Computed values

Formula & Case & Method & Remark & Result \\
\hline
dried a-SiO2 with strained, exposed Si sites and 1.4 free OH/nm² & reaction Ge2H6 → Ge2H5* + H* (with the H going to the surface's O, opening one of the surface's Si-O bonds), 1.45 nm² supercell & rev-vdW-DF2//r2SCAN+rVV10 & r2SCAN+rVV10 missed its lab check on barriers; one patch of a glass that a learned potential made; the slab has a lower form & energy barrier with respect to the adsorbed state 1.24 eV; energy of the transition state with respect to the separated reactants 0.77 eV \\
Si(100)-(2×1), with one F on each dimer atom & etch step F(g) → F (on the site's own Ge), with the surface's Si-Si and Ge-F parted (the first reaction of F• near the Ge-Si back bond of (*Si)GeF3; once the site has reacted with 2 F2; Ge in place of the reacting Si atom), 1.18 nm² cell & r2SCAN+rVV10 & this method missed its lab check on barriers; another bond may react more easily; no saddle was found; semilocal DFT tends to lower or remove radicals' barriers & reaction barrier with respect to the path's starting point 0.00 eV \\
hydroxylated monoclinic HfO2(-111), with 2.3 terminal OH and 2.3 bridging OH per nm² & reaction O-H* + MoO2Cl2 → O-MoO2Cl* + HCl, 1.31 nm² cell & rev-vdW-DF2//r2SCAN+rVV10 & r2SCAN+rVV10 missed its lab check on barriers; a lower path may exist & energy barrier with respect to the adsorbed state 0.35 eV; energy of the transition state with respect to the separated reactants -1.54 eV \\
TiN(111) with NH adsorbed at full coverage in the would-be N positions of the next layer & reaction N-H* + HfCl4 → N-HfCl3* + HCl, 0.93 nm² supercell & optB88-vdW//r2SCAN+rVV10 & r2SCAN+rVV10 missed its lab check on barriers & energy barrier with respect to the adsorbed state 0.41 eV; energy of the transition state with respect to the separated reactants -1.02 eV \\
H-passivated Si(001)-(2×1) with one Ge atom immediately below the reaction site & reaction Ge2H6(g) + H* → GeH3* + GeH4(g) (exchange with a surface group; the molecule's Ge atom gives one of its own H atoms to the leaving group, and takes the surface's) at a surface Si atom, 2.36 nm² surface cell & HSE06-D3(BJ)//r2SCAN+rVV10 & not checked against measurements; the saddle covers only part of the step & activation energy with respect to the adsorbed reactant 1.68 eV; ETS − E(separated reactants) 1.13 eV; Ea,rev (from adsorbed products) 1.62 eV; Ea,overall incl. desorption (largest energy increase from any state to a later one) 1.68 eV \\
bare Mo(110) & reaction CH3S* + H2 → MeSH + H* at a full inhibitor layer of methanethiol (bound by MeSH → CH3S* + ½ H2; 7.8 per nm²), 1.54 nm² cell & optB88-vdW//r2SCAN+rVV10 & r2SCAN+rVV10 missed its lab check on layers' densities and losses & energy barrier with respect to the adsorbed state 1.10 eV; energy of the transition state with respect to the separated reactants 1.04 eV; reaction energy to the adsorbed products, relative to the separated reactants 0.82 eV; overall energy change of reaction from isolated reactants to isolated products 1.24 eV; overall energy change from isolated reactants to isolated products (with annealing of the surface) 0.75 eV; by-product desorption energy 0.42 eV \\
a-Si3N4 surface bearing 4.3 NH2 groups and 4.3 NH groups per nm² & reaction N-H* + hexyne → N-(hexyne·H)* (hexyne = 3-hexyne), 1.16 nm² supercell & r2SCAN+rVV10 & this method missed its lab check on barriers; its edge-sharing tetrahedra may be unusually reactive; one patch of a glass that a learned potential made; the slab has a lower form & energy barrier with respect to the adsorbed state 1.89 eV; energy of the transition state with respect to the separated reactants 1.15 eV \\
germanium (100) surface in the 2×1 reconstruction with one hydrogen atom at each end of every dimer & etch step (*Ge)2(*GeH)GeH + NH3(g) → (*Ge)2GeH(NH2) + *GeH2 (NH3 breaking the Ge-Ge dimer bond), 1.28 nm² surface cell & rev-vdW-DF2//r2SCAN+rVV10 & r2SCAN+rVV10 missed its lab check on barriers & reaction barrier measured from the adsorbed initial state 0.90 eV; energy of the transition state with respect to the infinitely separated reactants 0.68 eV; energy barrier for the reverse reaction 0.32 eV; effective barrier (largest energy rise from an earlier to a later state along the pathway) 0.90 eV \\
amorphous Ta2O5 with an OH density of 4.7 per nm², holding the product of O-H* + MoO2Cl2 → O-MoO2Cl* + HCl & reaction MoO2Cl* + H2 → MoHO2* + HCl, 1.27 nm² supercell & ωB97M-V//r2SCAN+rVV10 & not checked against measurements; one patch of a glass that a learned potential made; the precursor's own reaction is doubtful; the reference surface relaxed to a lower form; the slab has a lower form & energy barrier with respect to the adsorbed state 1.57 eV; energy of the transition state with respect to the separated reactants 1.48 eV; reaction energy to the adsorbed products, relative to the separated reactants 1.03 eV; overall energy change of reaction from isolated reactants to isolated products 1.26 eV; by-product desorption energy 0.23 eV \\